Computed values

AgInSnS4 (I-4) by r2SCAN+SOC → formation energy from the elements -0.53 eV per atom
Ti<sub>5</sub>WC<sub>3</sub>N<sub>3</sub> (P4mm) by PBEsol → formation energy from the elements -1.25 eV per atom
GaV<sub>2</sub> (I4/mmm) by AM05 → formation energy from the elements -0.24 eV per atom
CuAl2-type CuIn<sub>2</sub> by HSE06 → formation energy from the elements -0.04 eV per atom
ZrV<sub>2</sub>S<sub>5</sub>Te (P3m1) by r2SCAN+rVV10 → formation energy from the elements -1.13 eV per atom
Mo<sub>6</sub>W (R-3m) by PET-OMat-S (machine-learned potential) → formation energy from the elements 0.00 eV per atom
IrFe<sub>3</sub>Rb<sub>2</sub>As<sub>4</sub> (C222) by PET-OMat-S (machine-learned potential) → formation energy from the elements -0.32 eV per atom
Lu<sub>2</sub>SSe<sub>2</sub> (Immm) by MS2 (remark: doubtful: it includes the strain energy of another functional's geometry) → formation energy from the elements -1.94 eV per atom
Mg3TaIr4 (P4/mmm) by LAK → formation energy from the elements -0.72 eV per atom
CsI₄In₂Tl (P2/m, No. 10) by r2SCAN → formation energy from the elements -0.98 eV per atom
SnGeSe<sub>3</sub> (R-3) by PBEsol → formation energy from the elements -0.20 eV per atom
InMn<sub>2</sub>Ge (P4/mmm) by PET-OMat-S (machine-learned potential) → formation energy from the elements 0.11 eV per atom
AuSr<sub>2</sub>Sb (Fm-3m) by r2SCAN+D3(BJ) (remark: doubtful: it includes the strain energy of another functional's geometry) → formation energy from the elements -1.08 eV per atom
NiAgCu2 (I-4m2) by PBEsol → formation energy from the elements 0.14 eV per atom
AlGaSe<sub>3</sub> (R32) by LDA → formation energy from the elements -0.63 eV per atom
HfSi2C3 (P3m1) by RPA@r2SCAN → formation energy from the elements -0.13 eV per atom
Al<sub>6</sub>P<sub>3</sub>SbAs<sub>2</sub> (Cm) by r2SCAN+D3(BJ)-ATM → formation energy from the elements -0.56 eV per atom
BaLi<sub>4</sub>P<sub>2</sub> (R-3m) by vdW-DF-cx (remark: doubtful: it includes the strain energy of another functional's geometry) → formation energy from the elements -0.84 eV per atom
CaAu2Ga3 (P6/mmm) by PET-MAD-S 1.6 (machine-learned potential) → formation energy from the elements -0.44 eV per atom
ordered RbSbS<sub>0.5</sub>TeSe<sub>0.5</sub> (P1) by r2SCAN+SOC → formation energy from the elements -0.70 eV per atom
Ta<sub>2</sub>AlScO<sub>8</sub> (Cmmm) by HSE06 → formation energy from the elements -3.14 eV per atom
NbCr3 (Immm) by WC → formation energy from the elements 0.12 eV per atom
Bi<sub>2</sub>Pd<sub>8</sub>PtNi (C2/m) by r2SCAN → formation energy from the elements -0.12 eV per atom
GaScMgS<sub>4</sub> (Imma) by PET-OMAD-S (machine-learned potential) → formation energy from the elements -1.37 eV per atom
PtV<sub>5</sub> (Cmmm) by HSE06 (remark: doubtful: it includes the strain energy of another functional's geometry) → formation energy from the elements -0.33 eV per atom
ordered Cs<sub>0.2</sub>K<sub>0.8</sub>F (C2/m) by PET-MAD-S 1.6+D3(BJ) (machine-learned potential) → formation energy from the elements -2.98 eV per atom
ordered ZnSn<sub>0.5</sub>Ge<sub>0.5</sub>P<sub>2</sub> (I-4) by r2SCAN+D3(BJ)-ATM → formation energy from the elements -0.27 eV per atom
TiInF<sub>5</sub> (Imm2) by PBEsol → formation energy from the elements -2.90 eV per atom
tetragonal BaTiO3 (P4mm) by PBEsol → formation energy from the elements -3.23 eV per atom [measured: formation enthalpy = -1659.8 kJ/mol (298 K)]
PdIrNb<sub>2</sub> (P4/mmm) by SevenNet-0 (machine-learned potential) → formation energy from the elements -0.34 eV per atom
Ag<sub>3</sub>Pd<sub>2</sub>Mg (P6/mmm) by PET-OMat-S (machine-learned potential) → formation energy from the elements -0.10 eV per atom
TiSiC<sub>2</sub> (Pmc2<sub>1</sub>) by LDA (remark: doubtful: it includes the strain energy of another functional's geometry) → formation energy from the elements -0.10 eV per atom